Q: What does r2SCAN meta-GGA give for (001) cleavage with Zr replacing Mo atoms at the fracture plane in tetragonal molybdenum disilicide (space group #139) (C11b structure with 2.44 Zr atoms per nm² (equivalently 1 per 4 2D primitive cells), neutral cell, separation between planes 1.33 Å apart, both cleavage faces terminated by Si) (remark: not checked against measurements)?
A: The change in relaxed work of separation per Zr atom (bulk-to-surface segregation energy, negative if embrittling) is -1.80 eV, the relaxed (W_sep − W_sep,pure)/W_sep,pure is -14.3 % and the relaxed W_sep (total for the two surfaces) is 4.22 J m-2.